Computed values

RPBE predicts that Bi diffusion along the Σ11 (113)[1-10] symmetric tilt grain boundary in fcc Ir (remark: the same calculation in r2SCAN missed its lab check) has a diffusion barrier of the Bi_IrV_Ir pair along [1-10] of 2.57 eV and a diffusion barrier of the Bi_IrV_Ir pair along [33-2] of 3.31 eV.